ωB97M-V//r²SCAN+rVV10 gives the reaction Mo(MeCp)(CO)2(NO) → Mo(MeCp)(CO)(NO)* + CO (Mo(MeCp)(CO)2(NO) = dicarbonyl(methylcyclopentadienyl)(nitrosyl)molybdenum) on amorphous SiO2 with 4.1 OH/nm² (1.45 nm² cell) (remark: r2SCAN+rVV10 missed its lab check on barriers; a lower path may exist; one patch of a glass that a learned potential made; the slab has a lower form) an activation barrier (from the adsorbed state) of 1.85 eV and a transition-state energy (relative to the separated reactants) of 0.51 eV.

rev-vdW-DF2//r²SCAN+rVV10 predicts that the etch step (*Si)3Si• + SF6(g) → (*Si)3SiF + SF5(g) (the dangling bond taking F from SF6) on Si(111):F with one F per top Si (1.15 nm² cell) (remark: r2SCAN+rVV10 missed its lab check on barriers; semilocal DFT tends to lower or remove radicals' barriers) has an activation barrier (from the adsorbed state) of 0.15 eV, a transition-state energy (relative to the separated reactants) of -0.01 eV, a reverse barrier (from the adsorbed products) of 1.67 eV and an overall barrier (largest rise from any state to a later one, desorption included) of 0.15 eV.